{"compound": "gas-phase reaction CH2CCHCHCHCCH → CHCCHCHCHCCH + H", "method": "r2SCAN-D4//PBE0-D3(BJ)", "reaction enthalpy at 298 K [kJ/mol]": 324.4}
{"compound": "protolysis SnCl2 + CH3C(O)OH → Sn(CH3C(O)O)Cl + HCl (gas phase)", "method": "CCSD(T)//ωB97X-D3(BJ)", "reaction enthalpy at 298 K [kJ/mol]": -13.2}
{"compound": "the gas-phase protolysis SiHCl3 + (CH3)3CNH2 → SiHCl2NHC(CH3)3 + HCl", "method": "PBE0-D3(BJ)//ωB97X-D3(BJ)", "reaction enthalpy at 298 K [kJ/mol]": 17.2}
{"compound": "gas-phase oxygen transfer Ir(Me-amd)(CO) + N2O → IrO(Me-amd)(CO) + N2", "system": "Me-amd: N,N'-dimethylacetamidinate", "method": "ωB97M-V//ωB97X-D3(BJ)", "remark": "this method missed its lab check on transition metals' reaction enthalpies; strong spin-orbit coupling is left out", "reaction enthalpy at 298 K [kJ/mol]": -229.8, "Gibbs energy of reaction at 100 °C and 1 bar [kJ/mol]": -230.7, "Gibbs energy of reaction at 200 °C and 1 bar [kJ/mol]": -230.9, "Gibbs energy of reaction at 300 °C and 1 bar [kJ/mol]": -231.2, "Gibbs energy of reaction at 400 °C and 1 bar [kJ/mol]": -231.6}
{"compound": "gas-phase abstraction W((CH3)3CN)2(N(CH3)2)2 + CH3 → W(CH3C(CH2)(CH3)N)((CH3)3CN)(N(CH3)2)2 + CH4", "method": "r2SCAN-D4//ωB97X-D3(BJ)", "remark": "the same calculation in ωB97M-V missed its lab check on transition metals' reaction enthalpies", "reaction enthalpy at 298 K [kJ/mol]": -12.1}
{"compound": "gas-phase reaction Ru(chd)(CO)2 + HOSiH2OSiH2OH → RuH(OSiH2OSiH2OH)(chd)(CO)2", "system": "second reactant: a molecular model of a pair of neighbouring silanols; surface modeled: silica; chd: 1,3-cyclohexadiene", "method": "ωB97M-V//ωB97X-D3(BJ)", "remark": "not checked against measurements; the new group bends back onto the metal, which a surface may not allow", "reaction enthalpy at 298 K [kJ/mol]": -72.8, "Gibbs energy of reaction at 100 °C and 1 bar [kJ/mol]": 7.7, "Gibbs energy of reaction at 200 °C and 1 bar [kJ/mol]": 29.6, "Gibbs energy of reaction at 300 °C and 1 bar [kJ/mol]": 51.3, "Gibbs energy of reaction at 400 °C and 1 bar [kJ/mol]": 72.9}
{"compound": "gas-phase ligand exchange Rh(Me-amd)(CO)2 + Al(CH3)3 → Rh(CH3)(CO)2 + Al(Me-amd)(CH3)2", "system": "Me-amd: N,N'-dimethylacetamidinate", "method": "PBE0-D3(BJ)//ωB97X-D3(BJ)", "remark": "not checked against measurements", "reaction enthalpy at 298 K [kJ/mol]": -7.6}